Calculated properties

We ran HSE06 hybrid DFT on a pair made of the N interstitial and the N interstitial (N$_{\mathrm{i}}$–N$_{\mathrm{i}}$) in 4H-SiC (4H polytype, charge -1, spin 1/2, about C1 symmetry, nucleus: Si with 4 C at 1.84 to 1.89 Å, 2.52 Å from the atom with the most spin) (remark: this charge is never the stable one) and found that its net spin on the atom (in its Voronoi cell) is 0.041 electrons, its net s spin on the atom (in its PAW sphere) is 0.010 electrons, its net p spin on the atom (in its PAW sphere) is 0.026 electrons and its net d spin on the atom (in its PAW sphere) is 0.003 electrons. When In on Si's site next to interstitial C in diamond cubic Si (space group Fd-3m) (charge 0, spin 1/2, about Cs symmetry, nucleus: Si with 1 C at 1.81 Å and 3 Si at 2.33 to 2.39 Å, 1.81 Å from the atom with the most spin) is calculated with PBEsol on HSE06 geometries (remark: sensitive to the k-mesh), the net spin on the atom (in its Voronoi cell) is 0.020 electrons. We ran DD-PBE0 on HSE06 geometries on Cu incorporated on the Si sublattice (Cu$_{\mathrm{Si}}$) in zincblende SiGe (an ordered alloy, charge 0, spin 1/2, about Cs symmetry, nucleus: Ge with 1 Cu at 2.39 Å and 3 Si at 2.39 to 2.40 Å, with the most spin) (remark: not the lowest state that a search found; not HSE06's ground state; probably depends on the cell's size; a mean over unlike nuclei or directions; sensitive to the k-mesh) and found that its net spin on the atom (in its Voronoi cell) is 0.177 electrons. We ran DD-PBE0 on HSE06 geometries on a pair made of C incorporated on the Si sublattice and the O self-interstitial (C$_{\mathrm{Si}}$–O$_{\mathrm{i}}$) in alpha-quartz SiO$_2$ (charge +1, spin 1/2, about C1 symmetry, nucleus: Si with 4 O at 1.60 to 1.61 Å, 3.51 Å from the atom with the most spin) and found that its net spin on the atom (in its Voronoi cell) is 0.000 electrons.